- hexagonal molybdenum monophosphide (No. 187), freestanding 0.84 nm thick membrane with (10-10) surface orientation, made, asymmetric slab of 6 atomic layers, ordered H adlayer of 9.7 atoms/nm² on the P-terminated top surface, T = 300 K, transport along [0001]: PBEsol + non-self-consistent spin-orbit coupling on rescaled r²SCAN geometries (remark: not checked against measurements) conductance per unit width in the ballistic limit 7.92 G₀/nm, G_ballistic/A 0.735 ×10¹⁵ S/m², ballistic conductance per area normalized to the bulk value 0.970, conductivity normalised by its bulk value at the same constant τ 0.519, ballistic conductance ratio G/G_clean (same crystallographic direction) 0.916
- TaP (I41md), free-standing 2.28 nm thick (001) film, 16 atomic layers, unlike faces with the top one Ta-terminated, 300 K, current along the less conductive in-plane <100> axis: PBEsol + non-self-consistent spin-orbit coupling on rescaled r²SCAN geometries (remark: not checked against measurements; functionals differ widely on its moments) conductance per unit width in the ballistic limit 8.30 G₀/nm, G_ballistic/A 0.284 ×10¹⁵ S/m², ballistic conductance per area normalized to the bulk value 7.94, conductivity normalised by its bulk value at the same constant τ 6.19
- IrAl (Pm-3m), free-standing 0.64 nm thick (110) film, 3 atomic layers, with 7.9 H atoms/nm² adsorbed in an ordered layer on the top face, 300 K, current along [1-10]: PBEsol + non-self-consistent spin-orbit coupling on rescaled r²SCAN geometries (remark: not checked against measurements) conductance per unit width in the ballistic limit 4.22 G₀/nm, G_ballistic/A 0.516 ×10¹⁵ S/m², ballistic conductance per area normalized to the bulk value 1.68, conductivity normalised by its bulk value at the same constant τ 1.21, ballistic conductance ratio G/G_clean (same crystallographic direction) 0.825
- NiAl (Pm-3m), free-standing 1.82 nm thick (110) film, 9 atomic layers, 300 K, current along [001]: RPBE on rescaled r²SCAN geometries (remark: not checked against measurements) Sharvin conductance per width G_Sh/W at a Fermi-level offset of -0.2 eV 23.2 G₀/nm, Sharvin conductance per width G_Sh/W at a Fermi-level offset of -0.1 eV 23.0 G₀/nm, Sharvin conductance per width G_Sh/W at a Fermi-level offset of +0.1 eV 21.8 G₀/nm, Sharvin conductance per width G_Sh/W at a Fermi-level offset of +0.2 eV 20.9 G₀/nm
- WSi2 (I4/mmm), free-standing 0.59 nm thick (101) film, 6 atomic layers, both faces Si-terminated and cut 0.99 Å above the next W layer, 300 K, current along [010]: PBEsol + non-self-consistent spin-orbit coupling on rescaled r²SCAN geometries (remark: not checked against measurements) Sharvin conductance per width G_Sh/W at a Fermi-level offset of -0.2 eV 5.91 G₀/nm, Sharvin conductance per width G_Sh/W at a Fermi-level offset of -0.1 eV 6.59 G₀/nm, Sharvin conductance per width G_Sh/W at a Fermi-level offset of +0.1 eV 4.79 G₀/nm, Sharvin conductance per width G_Sh/W at a Fermi-level offset of +0.2 eV 3.31 G₀/nm
- cubic cobalt monoaluminide (No. 221), freestanding 0.8 nm thick membrane with (110) surface orientation, made, 4 layers of atoms, upper face decorated with ordered hydrogen adatoms (8.9 nm⁻²), J ∥ [001], T = 300 K: RPBE on rescaled PBEsol geometries (remark: not checked against measurements) Sharvin conductance per width G_Sh/W at a Fermi-level offset of -0.2 eV 9.44 G₀/nm, Sharvin conductance per width G_Sh/W at a Fermi-level offset of -0.1 eV 8.34 G₀/nm, Sharvin conductance per width G_Sh/W at a Fermi-level offset of +0.1 eV 5.95 G₀/nm, Sharvin conductance per width G_Sh/W at a Fermi-level offset of +0.2 eV 6.03 G₀/nm
- cubic molybdenum (No. 229), freestanding 1.78 nm thick membrane with (110) surface orientation, made, 8 layers of atoms, upper face decorated with ordered nitrogen adatoms (7.1 nm⁻²), J ∥ [001], T = 300 K: RPBE on rescaled r²SCAN geometries (remark: not checked against measurements) conductance per unit width in the ballistic limit 21.1 G₀/nm, G_ballistic/A 0.909 ×10¹⁵ S/m², ballistic conductance per area normalized to the bulk value 0.729, conductivity normalised by its bulk value at the same constant τ 0.560, ballistic conductance ratio G/G_clean (same crystallographic direction) 0.676
- orthorhombic titanium monosilicide (No. 62), freestanding 1.09 nm thick membrane with (010) surface orientation, made, 6 ML, T = 300 K, I ∥ [100]: DFT (r2SCAN) (remark: not checked against measurements) Sharvin conductance per width G_Sh/W at a Fermi-level offset of -0.2 eV 3.63 G₀/nm, Sharvin conductance per width G_Sh/W at a Fermi-level offset of -0.1 eV 3.10 G₀/nm, Sharvin conductance per width G_Sh/W at a Fermi-level offset of +0.1 eV 3.65 G₀/nm, Sharvin conductance per width G_Sh/W at a Fermi-level offset of +0.2 eV 3.64 G₀/nm
- cubic tantalum metal (No. 229), freestanding 1.82 nm thick membrane with (100) surface orientation, made, 11 ML, T = 300 K, I ∥ [001]: RPBE on rescaled r²SCAN geometries (remark: not checked against measurements) Sharvin conductance per width G_Sh/W at a Fermi-level offset of -0.2 eV 33.7 G₀/nm, Sharvin conductance per width G_Sh/W at a Fermi-level offset of -0.1 eV 32.7 G₀/nm, Sharvin conductance per width G_Sh/W at a Fermi-level offset of +0.1 eV 24.2 G₀/nm, Sharvin conductance per width G_Sh/W at a Fermi-level offset of +0.2 eV 22.1 G₀/nm
- cubic ruthenium monoaluminide (No. 221), freestanding 1.9 nm thick membrane with (110) surface orientation, made, 9 layers of atoms, upper face decorated with ordered hydrogen adatoms (7.9 nm⁻²), J ∥ [1-10], T = 300 K: PBEsol on rescaled r²SCAN geometries (remark: not checked against measurements; a slightly lower magnetic state may exist) Sharvin conductance per width G_Sh/W at a Fermi-level offset of -0.2 eV 22.9 G₀/nm, Sharvin conductance per width G_Sh/W at a Fermi-level offset of -0.1 eV 22.0 G₀/nm, Sharvin conductance per width G_Sh/W at a Fermi-level offset of +0.1 eV 18.3 G₀/nm, Sharvin conductance per width G_Sh/W at a Fermi-level offset of +0.2 eV 16.2 G₀/nm
- cubic aluminium (No. 225), freestanding 0.23 nm thick membrane with (111) surface orientation, made, 1 atom thick, at 300 K, current in the [1-21] direction: DFT (r2SCAN) (remark: not checked against measurements) conductance per unit width in the ballistic limit 6.61 G₀/nm, G_ballistic/A 2.22 ×10¹⁵ S/m², ballistic conductance per area normalized to the bulk value 1.56, conductivity normalised by its bulk value at the same constant τ 1.42
- orthorhombic platinum monosilicide (No. 62), freestanding 1.12 nm thick membrane with (100) surface orientation, made, slab of 16 atomic planes cleaved to leave Si 0.96 Å above the underlying Pt plane on each face, conduction along [001] at 300 K: RPBE on rescaled r²SCAN geometries (remark: not checked against measurements) conductance per unit width in the ballistic limit 3.51 G₀/nm, G_ballistic/A 0.239 ×10¹⁵ S/m², ballistic conductance per area normalized to the bulk value 0.623, conductivity normalised by its bulk value at the same constant τ 0.387
- tetragonal moly disilicide (No. 139), freestanding 0.78 nm thick membrane with (001) surface orientation, made, 6 atomic planes, both sides ending in Si 1.29 Å above the adjacent Mo plane as cut, ordered H overlayer adsorbed on the upper side at 9.7 atoms nm⁻², current in the [110] direction at 300 K: DFT (r2SCAN) (remark: not checked against measurements) Sharvin conductance per width G_Sh/W at a Fermi-level offset of -0.2 eV 4.87 G₀/nm, Sharvin conductance per width G_Sh/W at a Fermi-level offset of -0.1 eV 4.77 G₀/nm, Sharvin conductance per width G_Sh/W at a Fermi-level offset of +0.1 eV 6.13 G₀/nm, Sharvin conductance per width G_Sh/W at a Fermi-level offset of +0.2 eV 5.84 G₀/nm
- cubic iridium (No. 225), freestanding 1.11 nm thick membrane with (111) surface orientation, made, 5 ML, T = 300 K, I ∥ [10-1]: PBEsol + non-self-consistent spin-orbit coupling on rescaled r²SCAN geometries (remark: not checked against measurements) conductance per unit width in the ballistic limit 25.3 G₀/nm, G_ballistic/A 1.77 ×10¹⁵ S/m², ballistic conductance per area normalized to the bulk value 0.914, conductivity normalised by its bulk value at the same constant τ 0.679
- orthorhombic nickel monosilicide (No. 62), freestanding 0.84 nm thick membrane with (001) surface orientation, made, 12 atomic planes, both sides ending in Si 0.59 Å above the adjacent Ni plane as cut, ordered F overlayer adsorbed on the upper side at 5.9 atoms nm⁻², current in the [010] direction at 300 K: PBEsol on rescaled r²SCAN geometries (remark: not checked against measurements) Sharvin conductance per width G_Sh/W at a Fermi-level offset of -0.2 eV 6.34 G₀/nm, Sharvin conductance per width G_Sh/W at a Fermi-level offset of -0.1 eV 6.30 G₀/nm, Sharvin conductance per width G_Sh/W at a Fermi-level offset of +0.1 eV 6.09 G₀/nm, Sharvin conductance per width G_Sh/W at a Fermi-level offset of +0.2 eV 6.47 G₀/nm
- hexagonal ruthenium metal (No. 194), freestanding 1.76 nm thick membrane with (11-20) surface orientation, made, 13 ML, T = 300 K, I ∥ [1-100]: PBEsol on rescaled r²SCAN geometries (remark: not checked against measurements; functionals differ widely on its moments) conductance per unit width in the ballistic limit 16.9 G₀/nm, G_ballistic/A 0.749 ×10¹⁵ S/m², ballistic conductance per area normalized to the bulk value 0.528, conductivity normalised by its bulk value at the same constant τ 0.237
- TiSi2 (Fddd), free-standing 1.85 nm thick (010) film, with a the shortest axis and c the longest, 27 atomic layers, both faces Si-terminated and cut 0.72 Å above the next Ti layer, 300 K, current along [10-1]: DFT (r2SCAN) (remark: not checked against measurements) Sharvin conductance per width G_Sh/W at a Fermi-level offset of -0.2 eV 11.2 G₀/nm, Sharvin conductance per width G_Sh/W at a Fermi-level offset of -0.1 eV 10.9 G₀/nm, Sharvin conductance per width G_Sh/W at a Fermi-level offset of +0.1 eV 9.87 G₀/nm, Sharvin conductance per width G_Sh/W at a Fermi-level offset of +0.2 eV 9.50 G₀/nm
- cubic zirconium mononitride (No. 225), freestanding 1.15 nm thick membrane with (100) surface orientation, made, 5 ML, T = 300 K, I ∥ [011]: RPBE on rescaled r²SCAN geometries (remark: not checked against measurements) conductance per unit width in the ballistic limit 15.0 G₀/nm, G_ballistic/A 1.01 ×10¹⁵ S/m², ballistic conductance per area normalized to the bulk value 0.903, conductivity normalised by its bulk value at the same constant τ 0.801
- cubic elemental silver (No. 225), freestanding 0.95 nm thick membrane with (111) surface orientation, made, 4 ML, T = 300 K, I ∥ [10-1]: PBEsol on rescaled r²SCAN geometries (remark: not checked against measurements) Sharvin conductance per width G_Sh/W at a Fermi-level offset of -0.2 eV 11.3 G₀/nm, Sharvin conductance per width G_Sh/W at a Fermi-level offset of -0.1 eV 11.6 G₀/nm, Sharvin conductance per width G_Sh/W at a Fermi-level offset of +0.1 eV 11.5 G₀/nm, Sharvin conductance per width G_Sh/W at a Fermi-level offset of +0.2 eV 11.6 G₀/nm
- tetragonal copper dialuminide (No. 140), freestanding 1.84 nm thick membrane with (110) surface orientation, made, 17 atomic layers, Al termination on both faces, as-cut d_12 = 1.35 Å to the subsurface Al layer, ordered N overlayer on the top face, coverage 4.9 atoms nm⁻², T = 300 K, I ∥ [001]: PBEsol on rescaled r²SCAN geometries (remark: not checked against measurements) conductance per unit width in the ballistic limit 13.7 G₀/nm, G_ballistic/A 0.577 ×10¹⁵ S/m², ballistic conductance per area normalized to the bulk value 0.505, conductivity normalised by its bulk value at the same constant τ 0.314, ballistic conductance ratio G/G_clean (same crystallographic direction) 0.664
- Co (Fm-3m), free-standing 1.8 nm thick (111) film, 9 atomic layers, 300 K, current along [1-21]: RPBE on rescaled PBEsol geometries (remark: not checked against measurements; a lower magnetic state may have been missed) conductance per unit width in the ballistic limit 28.5 G₀/nm, G_ballistic/A 1.20 ×10¹⁵ S/m², ballistic conductance per area normalized to the bulk value 0.750, conductivity normalised by its bulk value at the same constant τ 0.795, percentage of ballistic conductance carried by majority-spin electrons 40 %
- TaAs (I41md), free-standing 1.21 nm thick (100) film, 7 atomic layers, 300 K, current along [001]: PBEsol on rescaled r²SCAN geometries (remark: not checked against measurements; functionals differ widely on its moments) Sharvin conductance per width G_Sh/W at a Fermi-level offset of -0.2 eV 2.39 G₀/nm, Sharvin conductance per width G_Sh/W at a Fermi-level offset of -0.1 eV 2.34 G₀/nm, Sharvin conductance per width G_Sh/W at a Fermi-level offset of +0.1 eV 1.34 G₀/nm, Sharvin conductance per width G_Sh/W at a Fermi-level offset of +0.2 eV 1.70 G₀/nm
- cubic niobium metal (No. 229), freestanding 1.16 nm thick membrane with (100) surface orientation, made, 7 ML, T = 300 K, I ∥ [001]: DFT (r2SCAN) (remark: not checked against measurements) Sharvin conductance per width G_Sh/W at a Fermi-level offset of -0.2 eV 18.8 G₀/nm, Sharvin conductance per width G_Sh/W at a Fermi-level offset of -0.1 eV 19.2 G₀/nm, Sharvin conductance per width G_Sh/W at a Fermi-level offset of +0.1 eV 14.8 G₀/nm, Sharvin conductance per width G_Sh/W at a Fermi-level offset of +0.2 eV 14.0 G₀/nm
- cubic rhodium aluminide (No. 221), freestanding 1.8 nm thick membrane with (111) surface orientation, made, 21 atomic planes, both outermost planes Al, [1-21] transport at 300 K: RPBE on rescaled r²SCAN geometries (remark: not checked against measurements) conductance per unit width in the ballistic limit 10.5 G₀/nm, G_ballistic/A 0.445 ×10¹⁵ S/m², ballistic conductance per area normalized to the bulk value 1.03, conductivity normalised by its bulk value at the same constant τ 0.776
- cubic copper (No. 225), freestanding 5.06 nm thick membrane with (110) surface orientation, made, 40 ML, T = 300 K, I ∥ [001]: DFT (r2SCAN) (remark: not checked against measurements) Sharvin conductance per width G_Sh/W at a Fermi-level offset of -0.2 eV 62.7 G₀/nm, Sharvin conductance per width G_Sh/W at a Fermi-level offset of -0.1 eV 63.8 G₀/nm, Sharvin conductance per width G_Sh/W at a Fermi-level offset of +0.1 eV 64.0 G₀/nm, Sharvin conductance per width G_Sh/W at a Fermi-level offset of +0.2 eV 64.3 G₀/nm
- cubic scandium trialuminide (No. 221), freestanding 1.02 nm thick membrane with (100) surface orientation, made, thickness 5 atomic layers, two Al-terminated surfaces, plus an ordered top-side N adlayer, areal density 6 at./nm², T = 300 K, I ∥ [010]: RPBE on rescaled r²SCAN geometries (remark: not checked against measurements) Sharvin conductance per width G_Sh/W at a Fermi-level offset of -0.2 eV 7.32 G₀/nm, Sharvin conductance per width G_Sh/W at a Fermi-level offset of -0.1 eV 6.93 G₀/nm, Sharvin conductance per width G_Sh/W at a Fermi-level offset of +0.1 eV 5.17 G₀/nm, Sharvin conductance per width G_Sh/W at a Fermi-level offset of +0.2 eV 4.80 G₀/nm
- hexagonal niobium disilicide (No. 180), freestanding 0.44 nm thick membrane with (0001) surface orientation, made, 2 ML, T = 300 K, I ∥ [10-10]: PBEsol on rescaled r²SCAN geometries (remark: not checked against measurements) Sharvin conductance per width G_Sh/W at a Fermi-level offset of -0.2 eV 3.49 G₀/nm, Sharvin conductance per width G_Sh/W at a Fermi-level offset of -0.1 eV 3.89 G₀/nm, Sharvin conductance per width G_Sh/W at a Fermi-level offset of +0.1 eV 4.32 G₀/nm, Sharvin conductance per width G_Sh/W at a Fermi-level offset of +0.2 eV 3.74 G₀/nm
- cubic nickel disilicide (No. 225), freestanding 1.24 nm thick membrane with (111) surface orientation, made, 12 atomic planes, both sides ending in Si 0.78 Å above the adjacent Ni plane as cut, ordered O overlayer adsorbed on the upper side at 8 atoms nm⁻², current in the [1-21] direction at 300 K: DFT (r2SCAN) (remark: not checked against measurements) Sharvin conductance per width G_Sh/W at a Fermi-level offset of -0.2 eV 4.82 G₀/nm, Sharvin conductance per width G_Sh/W at a Fermi-level offset of -0.1 eV 5.80 G₀/nm, Sharvin conductance per width G_Sh/W at a Fermi-level offset of +0.1 eV 7.37 G₀/nm, Sharvin conductance per width G_Sh/W at a Fermi-level offset of +0.2 eV 7.27 G₀/nm
- cubic gold (No. 225), freestanding 2.38 nm thick membrane with (111) surface orientation, made, 10 ML, T = 300 K, I ∥ [10-1]: RPBE on rescaled r²SCAN geometries (remark: not checked against measurements) conductance per unit width in the ballistic limit 27.2 G₀/nm, G_ballistic/A 0.869 ×10¹⁵ S/m², ballistic conductance per area normalized to the bulk value 0.996, conductivity normalised by its bulk value at the same constant τ 0.966
- PtAl (P213), free-standing 0.49 nm thick (100) film, 4 atomic layers, both faces Al/Pt-terminated and cut 0.92 Å above the next Al/Pt layer, 300 K, current along the more conductive in-plane <100> axis: PBEsol on rescaled r²SCAN geometries (remark: not checked against measurements) conductance per unit width in the ballistic limit 4.33 G₀/nm, G_ballistic/A 0.688 ×10¹⁵ S/m², ballistic conductance per area normalized to the bulk value 3.30, conductivity normalised by its bulk value at the same constant τ 3.94
- tetragonal dimolybdenum nitride (No. 141), freestanding 0.75 nm thick membrane with (101) surface orientation, made, 12 atomic layers, Mo termination top and bottom, bulk-truncated d_12 = 0.94 Å to the mixed Mo/N layer, 300 K, I ∥ [1-1-1]: PBEsol on rescaled r²SCAN geometries (remark: not checked against measurements) Sharvin conductance per width G_Sh/W at a Fermi-level offset of -0.2 eV 6.56 G₀/nm, Sharvin conductance per width G_Sh/W at a Fermi-level offset of -0.1 eV 5.35 G₀/nm, Sharvin conductance per width G_Sh/W at a Fermi-level offset of +0.1 eV 5.30 G₀/nm, Sharvin conductance per width G_Sh/W at a Fermi-level offset of +0.2 eV 4.55 G₀/nm
- hexagonal tungsten monocarbide (No. 187), freestanding 0.73 nm thick membrane with (11-20) surface orientation, made, 5 ML, T = 300 K, I ∥ [1-100]: RPBE on rescaled r²SCAN geometries (remark: not checked against measurements; functionals differ widely on its moments) Sharvin conductance per width G_Sh/W at a Fermi-level offset of -0.2 eV 3.13 G₀/nm, Sharvin conductance per width G_Sh/W at a Fermi-level offset of -0.1 eV 2.63 G₀/nm, Sharvin conductance per width G_Sh/W at a Fermi-level offset of +0.1 eV 3.54 G₀/nm, Sharvin conductance per width G_Sh/W at a Fermi-level offset of +0.2 eV 4.04 G₀/nm